First-principles data

According to r2SCAN meta-GGA, Ag5Cl5F2 (C2/m) has a V/N of 20.7 Å3/atom. At the r2SCAN meta-GGA level, CaNi2Cu (R3m) shows an imaginary part of the interband dielectric function at 3 eV of 9.1 and an imaginary part of the interband dielectric function at 5 eV of 4.0. According to r2SCAN meta-GGA, Ba4Ag2Au (C2/m) has an elastic constant C44 of 14.3 GPa, an elastic constant C55 of 12.1 GPa, an elastic constant C66 of 10.1 GPa, an elastic constant C15 of -3.1 GPa, an elastic constant C25 of 2.0 GPa and an elastic constant C35 of -0.7 GPa. At the r2SCAN meta-GGA level, NdMnSi2 (Cmcm) shows a shear modulus of 68.4 GPa, a modulus of elasticity in tension of 162 GPa, a Poisson ratio of 0.18, a D_calc of 5.72 g cm⁻³, a bulk modulus of elasticity of 84.2 GPa and a universal anisotropy index (5G_V/GR + KV/KR − 6) of 0.22. At the r2SCAN+rVV10 level, Fr2TlLaCl6 (Fm-3m) shows a V/N of 38.5 Å3/atom. At the r2SCAN+U level, Mn13FeSi2O22 (P-3m1) shows a site-projected magnetic moment of Fe of -4.01 μB. At the r2SCAN+rVV10 level, Rb2Ga2As2O (C2/m) shows a conduction-band effective mass along b of 0.12 m₀, an effective electron mass at 2° to the a direction of 0.70 m₀ and an electron effective mass at 2° from c* of 2.0 m₀. According to r2SCAN+U shifted to the HSE06 gap, MgFe3Cr2V(PO4)6 (P1) has a computed absorption onset energy minus bandgap of 0.07 eV, an E_onset (direct absorption, α = 10/μm) of 1.78 eV, a direct contribution to the absorption coefficient at 589 nm of 0.31 per μm and a theoretical maximum power conversion efficiency of a 0.5 μm thick solar cell from direct absorption of 22.7 %.